intermetallic MgRh2Al (#123), neutral antisite rhodium on the magnesium sublattice (RhMg), 32-atom host supercell, chemical potentials taken from the elemental phases
functional: PET-OMAD-S (machine-learned potential)
defect formation enthalpy ΔH_f: 1.78 eV

intermetallic Ba2Mg3Al (#166), neutral magnesium interstitial (Mg(i)), 24-atom host supercell, chemical potentials taken from the elemental phases
functional: SCAN
remark: doubtful: it includes the strain energy of another functional's geometry
defect formation enthalpy ΔH_f: 0.49 eV

intermetallic PdAu5In2 (#55), neutral vacancy on the palladium sublattice (VPd), 32-atom host supercell, chemical potentials taken from the elemental phases
functional: DFT (PBEsol)
defect formation enthalpy ΔH_f: 0.83 eV

ordered Ga0.4Al0.6P0.5Sb0.5 (#1), neutral vacancy on the antimony sublattice (VSb) (site 3 of 5), 40-atom host supercell, chemical potentials taken from the elemental phases
functional: TM
remark: doubtful: it includes the strain energy of another functional's geometry
defect formation enthalpy ΔH_f: 3.12 eV

Mg2Pb5S5Se2 (#8), neutral antisite selenium on the lead sublattice (SePb) (site 5 of 5), 42-atom host supercell, chemical potentials taken from the elemental phases
functional: DFT (r2SCAN)
defect formation enthalpy ΔH_f: 2.45 eV

antifluorite Mg2Ge (Fm-3m), neutral Mg-on-Ge antisite, 24-atom cell, Ge-rich
functional: PET-MAD-S 1.6 (machine-learned potential)
defect formation enthalpy ΔH_f: 3.99 eV

CoAl5 (I4/mcm), neutral Co interstitial, 24-atom cell, Al-rich
functional: DFT (PBEsol)
defect formation enthalpy ΔH_f: 0.86 eV

CaGeO3 (#148), neutral vacancy on the calcium sublattice (VCa), 40-atom host supercell, chemical potentials taken from the elemental phases
functional: BLYP
remark: doubtful: it includes the strain energy of another functional's geometry
defect formation enthalpy ΔH_f: 8.42 eV

intermetallic MoFeRhNi (#119), neutral vacancy on the iron sublattice (VFe), 36-atom host supercell, chemical potentials taken from the elemental phases
functional: MACE-MPA-0 (machine-learned potential)
defect formation enthalpy ΔH_f: 1.41 eV

scandium hafnium sulfide (Sc2HfS4) (#65), neutral vacancy on the scandium sublattice (VSc), 28-atom host supercell, chemical potentials taken from the elemental phases
functional: DFT (r2SCAN)
defect formation enthalpy ΔH_f: 2.23 eV

Ga5N4P (#160), neutral gallium interstitial (Ga(i)), 30-atom host supercell, chemical potentials taken from the elemental phases
functional: r2SCAN+D4+SOC
defect formation enthalpy ΔH_f: 4.56 eV

Cd5ZnS4Se2 (#156), neutral vacancy on the sulfur sublattice (VS) (site 4 of 4), 36-atom host supercell, chemical potentials taken from the elemental phases
functional: DFT (r2SCAN)
defect formation enthalpy ΔH_f: 2.94 eV